Calculated properties

Crystal, System, Functional, r_Si–Cl (bond cleaved in the reaction) [Å], MBO(Si–Cl) for the bond broken during the reaction, Rhodium–silicon distance for the bond that the reaction forms [Å], Bond order (Mayer) of the Rh–Si bond formed on going from reactants to products, Rhodium–chlorine distance for the bond that the reaction forms [Å], Bond order (Mayer) of the Rh–Cl bond formed on going from reactants to products
an intermediate of the gas-phase oxidative addition Rh(acac) + SiH2Cl2 → Rh(SiH2Cl)(acac)Cl, "triplet, with both the old and the new bonds, off the path; acac: acetylacetonate", ωB97X-D3(BJ), 2.09, 1.02, 2.29, 0.73, 2.75, 0.24